With HSE06, we obtain for Sc2YAl2N5 in R3m ((0001) plane strained biaxially by +1.5%) a calculated band-gap energy of 1.2 eV.